Calculated properties

[SevenNet-0 (machine-learned potential)] PbCdSn2Te4 (I4/mmm): cell volume per atom = 32.5 Å3/atom